First-principles data

pristine Ag(111), ordered monolayer of the carboxylic acid C12H25NO2 (R-COOH → RCOO* + ½ H2, R = 11-aminoundecyl), molecular coverage 5.56 nm⁻², 2 per periodic cell
functional: optB88-vdW on rev-vdW-DF2 geometries
remark: not checked against measurements
energy of reaction per attached molecule starting from the unfunctionalised substrate and the gas (negative if downhill): -1.83 eV